Calculated properties

LAK on r2SCAN geometries predicts that an O atom (neighbours Ga at 1.85 Å (which has 3 O), Ga at 1.92 Å (5 O), Ga at 1.99 Å (5 O); 3.5 Å from the defect) at an O vacancy holding one H (charge -1; as H on metal; the missing O was bonded to 2 Ga and 2 Zn; nearest metals Ga at 1.8 Å, Zn at 2.1 Å, Zn at 2.1 Å, Ga at 2.4 Å and Ga at 3.3 Å) in amorphous Ga-Zn oxide (Ga:Zn = 2:1) (remark: such values missed their lab check; a learned potential made the glass; metals trap two of the electrons; includes a lasting rearrangement of the glass) has a C_Q (e²qQ/h) of ¹⁷O of 3.29 MHz and a quadrupolar asymmetry parameter ηQ of 0.60.